Simulation summary

ZrHf2O6 (space group P-3m1)
functional: PBEsol
lattice constant a: 3.571 Å
lattice constant c: 8.748 Å
density: 9.353 g/cm³
mean distance to the nearest neighbour: 2.183 Å

SnGe2O6 (space group C222)
functional: SevenNet-l3i5 (machine-learned potential)
volume: 18.7 Å³/atom

VOSe (space group Pmn21)
functional: RPBE
density of states within about 0.2 eV of the Fermi level: 0.546 states/eV per atom
spin polarisation near the Fermi level: 68.17 %
largest spin moment on one atom: 1.347 μB

Al3Pt2 (space group P-3m1)
functional: PBE
resistivity times mean free path, ρλ (along c): 27.71 10⁻¹⁶ Ω m²

cubic Cu5Lu, biaxial ε∥ = +1%, (001) plane
functional: LDA
density of states within about 0.2 eV of the Fermi level: 0.536 states/eV per atom

InCuS2 (space group R-3m)
functional: r2SCAN
calculated band gap: 0.00 eV
experimental value: InCuS2 (chalcopyrite, I-42d): band gap = 1.53 eV

ZnSiN2 (space group R3m)
functional: r2SCAN
calculated smallest direct gap: 1.171 eV

HfTiN2 (space group P4/nmm)
functional: LDA
density of states within about 0.2 eV of the Fermi level: 0.399 states/eV per atom